Computed values

At the PBEsol level, zinc-blende ScN in F-43m shows a relative energy (rocksalt phase = 0) of 372.6 meV per atom.

According to PET-OMAD-S (machine-learned potential), HfN in F-43m has a relative energy (rocksalt phase = 0) of 334.0 meV per atom.

At the rSCAN level, MgO in F-43m shows a relative energy (rocksalt phase = 0) of 152.4 meV per atom.

According to WC, LuS in F-43m (remark: doubtful: it includes the strain energy of another functional's geometry) has a relative energy (rocksalt phase = 0) of 461.4 meV per atom.

At the PET-MAD-S 1.6 (machine-learned potential) level, GeS in P6_3/mmc (remark: doubtful: it includes the strain energy of another functional's geometry) shows a relative energy (rocksalt phase = 0) of 61.80 meV per atom.